crystal & space group & method & result \\
\hline
PmO(OH) & P2$_{1}$/m, monoclinic & r2SCAN & hole effective mass along a 1.6 m0; b-axis hole effective mass 1.7 m0; out-of-plane hole effective mass (⊥ ab) 5.4 m0 \\
CeHf$_{7}$O$_{16}$ & P1, triclinic & r2SCAN & hole mass 3° off the ab-plane normal 1.4 m0; effective mass of holes at 15° to the b-axis 3.7 m0; hole mass 15° off the a-axis 6.9 m0 \\
NaBa2Ni3O6 & C2/m & r²SCAN+U & hole effective mass at 3° from the a* axis 6.8 m0; hole mass 3° off the c-axis 11 m0 \\
CsYTe$_{4}$ & P4/nbm, tetragonal & r²SCAN+rVV10 & hole effective mass in the ab plane 0.26 m0 \\
LiURuO6 & P-31c & r2SCAN & hole effective mass in the ab plane 6.4 m0; hole effective mass along the c axis 2.5 m0 \\
Ce$_{2}$Te$_{4}$O$_{11}$Cl$_{2}$ & P$\bar{1}$, triclinic & r2SCAN & hole mass along an axis tilted 12° from [101] 0.80 m0; hole mass along an axis tilted 8° from [1$\bar{1}$$\bar{1}$] 1.3 m0; hole mass along an axis tilted 9° from [110] 2.5 m0 \\
InAtBr2 & C2/m & r²SCAN+rVV10 & [101] hole mass 0.34 m0; b-axis hole effective mass 1.9 m0; hole mass along an axis tilted 2° from [10$\bar{1}$] 5.2 m0 \\
KPa(AsO$_{4}$)$_{2}$ & P$\bar{3}$m1, trigonal & r2SCAN & hole effective mass in the ab plane 5.8 m0; hole effective mass along the c axis 5.3 m0 \\